crystal & space group & case & method & remark & result \\
\hline
orthorhombic BaMnO$_{2}$Se(010) surface & Cmcm & outermost layer Se, subsurface Ba, from the bulk band edges & r2SCAN & - & valence band maximum below the vacuum level 5.32 eV \\
corundum (aluminum oxide) & - & C–Ga defect pair (C$_{Al}$–Ga$_{Al}$) & HSE06 & C_Al–Ga_Al(-1) has rearranged away from the named sites & (+/-) transition level above the valence band 4.77 eV; (+/-) transition level below the conduction band 3.33 eV \\
triclinic NaPO$_{3}$ (sodium metaphosphate) & P-1 & Li at an interstitial site (Li$_{i}$) & HSE06 & further charges may be stable & (+/0) donor level above the valence band 6.25 eV; (+/0) donor level below the conduction band 0.95 eV \\
rhombohedral PtS$_{2}$ (platinum disulfide) & R-3m & P atom occupying a S lattice site (P$_{S}$), growth conditions most conducive to defect formation & r²SCAN+rVV10 with HSE06 band edges & - & formation energy at the VBM for charge state +1 1.24 eV; formation energy at the VBM for charge state 0 1.63 eV; formation energy at the VBM for charge state -1 2.66 eV \\
orthorhombic Ag$_{2}$SnTe$_{2}$Se & Cmc2$_{1}$ & vacancy on the Sn sublattice (V$_{Sn}$) & r²SCAN+rVV10 with HSE06 band edges & - & number of unpaired spins in charge state 0 0.00; number of unpaired spins in charge state -1 1 \\
rhombohedral ZnIn$_{2}$S$_{4}$ (ZIS) & R3m & - & r²SCAN+rVV10 & - & relaxation strain of the exfoliated layer 0.0 %; bulk interlayer spacing 12.22 Å; distance of closest approach between atoms of different layers 3.38 Å \\
Li2DyZrF8 & I-4 & - & r2SCAN & - & total magnetization excluding 4f moments 1 μB per formula unit; magnetization excluding 4f moments 0.084 T \\
rhombohedral ZrNb$_{3}$C$_{4}$(01-18) surface & R-3m & outermost layer ZrNb$_{3}$C$_{4}$, subsurface ZrNb$_{3}$C$_{4}$ & r2SCAN & - & isotropic surface stress f (tensile positive) 3.3 N/m \\
orthorhombic MnFeGe(001) surface & Pmmn & outermost layer Mn, subsurface Ge & r2SCAN & - & specific surface energy 1.04 J/m2 \\
tetragonal CuInGeSe$_{4}$ & I-4 & antisite In on the Cu sublattice (In$_{Cu}$) & r²SCAN+rVV10 with HSE06 band edges & further charges may be stable & (2+/0) transition level above the valence band 1.11 eV; (2+/0) transition level below the conduction band 0.62 eV \\
orthorhombic Sr$_{3}$In$_{4}$Pb(001) surface & Cmcm & outermost layer Sr, subsurface In & r2SCAN & - & electron work function 2.95 eV \\
triclinic Na$_{6}$Be$_{8}$O$_{11}$(10-1) surface & P-1 & outermost layer Na, subsurface Na and O & r2SCAN & - & isotropic surface stress f (tensile positive) -0.2 N/m \\
orthorhombic Zr$_{3}$Se & Pnma & Te in dilute solid solution & r2SCAN & it replaces Se; with a chemical potential of -3.17 eV for the replaced atom & solution energy referenced to the solute's elemental chemical potential -2.04 eV \\
triclinic Lu$_{4}$Hf$_{3}$O$_{12}$ & P-1 & Zr atom occupying a Lu lattice site (Zr$_{Lu}$), Wyckoff 2i, at 0.39 0.7 0.87 in direct coordinates & r²SCAN with HSE06 band edges & further charges may be stable & (+/-) transition level above the valence band 5.24 eV; (+/-) transition level below the conduction band 0.96 eV; (-/3-) transition level above the valence band 5.55 eV; (-/3-) transition level below the conduction band 0.65 eV \\
γ-yttrium pyrosilicate & - & - & r2SCAN & - & minimum silicon–oxygen bond distance d$_{min}$ 1.62 Å; minimum yttrium–oxygen bond distance d$_{min}$ 2.25 Å \\
hexagonal Sc$_{2}$GeTe & P6$_{3}$/mmc & Ge–Te exchange defect, charge: 0 & r2SCAN & - & defect formation energy E$_{form}$ of a closely spaced antisite pair 0.98 eV \\